First-principles data

We ran HSE06 on the point defect Mn<sub>i</sub> in ordered ZnSe<sub>0.25</sub>S<sub>0.75</sub> (space group P-43m, No. 215) (chemically ordered alloy) (remark: a lower state may be missing; this method missed its lab check on levels) and found that its emission width at 300 K (hole capture at charge +1) is 0.54 eV.
When the point defect Pd<sub>Zn</sub> in ordered Mg<sub>0.5</sub>Zn<sub>0.5</sub>Se (space group P-4m2, No. 115) (chemically ordered alloy) is calculated with HSE06, the emission width at 300 K (hole capture at charge -1) is 0.32 eV.
We ran HSE06 on the point defect Mn<sub>Al</sub> in ordered AlSb<sub>0.125</sub>As<sub>0.875</sub> (space group F-43m, No. 216) (ordered alloy, 16e site, 3 As + 1 Sb neighbours at a mean 2.49 Å) (remark: this method missed its lab check on levels) and found that its emission width at 300 K (electron capture at charge 0) is 0.22 eV.
When the point defect Na<sub>Cd</sub> in ordered Mg<sub>0.75</sub>Cd<sub>0.25</sub>Te (space group P-43m, No. 215) (chemically ordered alloy) is calculated with HSE06 (remark: not converged with the cell's size; a lower state may be missing; a charge may not be stable; not checked against measurements), the emission width at 300 K (electron capture at charge 0) is 0.35 eV.
When the point defect Pb<sub>Ga</sub> in ordered Ga<sub>0.125</sub>Al<sub>0.875</sub>N (space group Cm, No. 8) (chemically ordered alloy) is calculated with DD-RSH-CAM (remark: a charge may not be stable; this method missed its lab check on levels), the emission width at 300 K (hole capture at charge 0) is 0.64 eV.
We ran DD-RSH-CAM on the point defect Pd<sub>Ga</sub> in luzonite-type Ga<sub>0.75</sub>Al<sub>0.25</sub>As (chemically ordered alloy) and found that its emission width at 300 K (hole capture at charge -2) is 0.24 eV.
We ran DD-RSH-CAM on Nb on Sc's site in cubic Sc2O3 (space group Ia-3) (on the 8a site with 6 O neighbours at a mean 2.12 Å) and found that its emission width at 300 K (hole capture at charge +1) is 0.73 eV.
We ran HSE06 on the point defect Ni<sub>i</sub> in ζ-Nb<sub>2</sub>O<sub>5</sub> (remark: a lower state may be missing; a charge may not be stable; this method missed its lab check on levels) and found that its emission width at 300 K (electron capture at charge +3) is 0.76 eV.